Computed values

Within HSE06, a Ga atom (bonded to 5 O at 1.81 to 2.09 Å; 2.5 Å from the defect's centre; 0.1 Å into the β-Ga2O3 from the interface) at interstitial H (charge +1; 0.1 Å into the amorphous Al2O3 from the interface) in a stack of a-Al2O3 on (-201)-oriented β-Ga2O3 (remark: one small model of the interface; the glass has partly ordered) is found to have an intrinsic-atomic-orbital (IAO) charge of Ga (ground state) of 1.16 e.
A Ga atom (bonded to 2 N at 1.86 to 1.88 Å and 1 O at 1.91 Å; 1.8 Å from the defect's centre; 1.0 Å into the GaN from the interface at the Ga face (0001) of GaN) at an N vacancy (charge +3; 1.3 Å into the GaN from the interface at the Ga face (0001) of GaN) in a stack of SiO2/GaN (polar faces) was studied in HSE06 (remark: one small model of the interface; includes a wider rearrangement of the stack; atoms move off their sites), where its intrinsic-atomic-orbital (IAO) charge of Ga (ground state) equals 1.06 e.
Within HSE06, a Ga atom (bonded to 2 N at 1.97 to 2.00 Å, 1 O at 2.19 Å and 1 Al at 2.52 Å; 2.1 Å from the defect's centre; 0.6 Å into the GaN from the interface at the Ga face (0001) of GaN) at an N vacancy (charge +1; 1.5 Å into the GaN from the interface at the Ga face (0001) of GaN) in a stack of GaN(0001)–Al2O3 interface structure (remark: one small model of the interface; the glass has partly ordered; includes a wider rearrangement of the stack; atoms move off their sites) is found to have an intrinsic-atomic-orbital (IAO) charge of Ga (ground state) of 0.48 e.
A Ga atom (bonded to 3 O at 1.85 to 1.97 Å and 1 Zn at 2.48 Å; 1.4 Å from the defect's centre; 1.1 Å into the amorphous In3GaZn2O8 from the interface) at an O vacancy (charge 0; 0.5 Å into the amorphous In3GaZn2O8 from the interface) in a stack of a-HfO2/a-In3GaZn2O8 stack was studied in HSE06 (remark: one small model of the interface), where its intrinsic-atomic-orbital (IAO) charge of Ga (ground state) equals 0.30 e.
Within HSE06, a Ga atom (bonded to 3 N at 1.95 to 2.07 Å and 1 Si at 2.40 Å; 1.8 Å from the defect's centre; 0.6 Å into the Al0.25Ga0.75N from the interface at the metal face (0001) of Al0.25Ga0.75N) at an N vacancy (charge -1; 1.2 Å into the amorphous Si3N4 from the interface at the metal face (0001) of Al0.25Ga0.75N) in a stack of Si3N4 on the polar faces of Al0.25Ga0.75N (remark: one small model of the interface) is found to have an intrinsic-atomic-orbital (IAO) charge of Ga (ground state) of 0.55 e.
Within HSE06, a Ga atom (bonded to 4 O at 1.82 to 1.91 Å; 3.2 Å from the defect's centre; 4.0 Å into the amorphous InGaZnO4 from the interface) at an O vacancy (charge 0; 2.4 Å into the amorphous InGaZnO4 from the interface) in a stack of amorphous HfO2 on amorphous InGaZnO4 (remark: one small model of the interface; includes a wider rearrangement of the stack; atoms move off their sites) is found to have an intrinsic-atomic-orbital (IAO) charge of Ga (ground state) of 1.08 e.
Within HSE06, a Ga atom (bonded to 4 O at 1.85 to 1.92 Å; 4.8 Å from the defect's centre; 1.2 Å into the amorphous In3GaZn2O8 from the interface) at an O vacancy with added H (charge +3; 1.2 Å into the amorphous In3GaZn2O8 from the interface) in a stack of a-Al2O3/a-In3GaZn2O8 stack (remark: one small model of the interface; includes a wider rearrangement of the stack; atoms move off their sites; the passivant doesn't stay bonded at the defect) is found to have an intrinsic-atomic-orbital (IAO) charge of Ga (ground state) of 1.05 e.